Simulation summary

With HSE06, we obtain for barium strontium platinum boride (Ba2SrPt7B2) [C2/m] an electronic density of states near the Fermi level (within about 0.4 eV) of 0.185 states/eV per atom. With PBEsol, we obtain for a Th2N2Se(11-20) slab [P-3m1] (4.0 Å thick film) an E_surf of 1.15 J/m^2. With PBEsol, we obtain for a neutral B vacancy in Ca3Pt6PdB2 [C2/m] (36-atom cell, from the pure elements) a formation energy of 1.30 eV. Calculations on LaIr2B2N [I4/mmm] with LDA yield an electronic density of states near the Fermi level (within about 0.4 eV) of 0.193 states/eV per atom.